silanol-terminated SiO2 (α-cristobalite, (101) face) with 4.9 single ≡Si–OH sites per nm², C atom (bonded to 3 C and Ga; one of 3 alike) of intact adsorbed Ga(tBu)3, coverage 0.61 per nm² / HSE06 ΔSCF on r2SCAN+rVV10 geometries (remark: not checked against measurements) / core-level C 1s binding-energy shift (relative to C bonded to 3 C and Ga in gaseous Ga(tBu)3): -0.70 eV